Computed values

Task: estimate the r²SCAN result for In₇Mg₅Sr (Imm2, #44).
Answer: Vzz(Sr) -1.17 ×10²¹ V/m², asymmetry parameter η of the Sr EFG tensor 0.80, unsigned quadrupole coupling constant (QCC) of Sr 8.64 MHz and position of the highest-frequency peak in the strontium NQR spectrum 1.36 MHz

Task: estimate the r²SCAN result for Ga₂Ni₃Y (P6/mmm, #191).
Answer: Vzz(Y) 1.11 ×10²¹ V/m², asymmetry parameter η of the Y EFG tensor 0.00, Vzz(Ni) -0.66 ×10²¹ V/m², asymmetry parameter η of the Ni EFG tensor 0.67, unsigned quadrupole coupling constant (QCC) of Ni 2.57 MHz and position of the highest-frequency peak in the nickel NQR spectrum 1.38 MHz

Q: What does r²SCAN give for RhNiCo₆ (P6̄m2, #187)?
A: The Vzz(Ni) is 0.46 ×10²¹ V/m², the asymmetry parameter η of the Ni EFG tensor is 0.00, the unsigned quadrupole coupling constant (QCC) of Ni is 1.80 MHz, the position of the highest-frequency peak in the nickel NQR spectrum is 0.898 MHz, the Vzz(Rh) is -0.83 ×10²¹ V/m² and the asymmetry parameter η of the Rh EFG tensor is 0.00.

Task: estimate the r2SCAN+rVV10 result for Sn₂Ba₃P₄ (C2/c, #15).
Answer: Vzz(Sn) 12.6 ×10²¹ V/m² and asymmetry parameter η of the Sn EFG tensor 0.94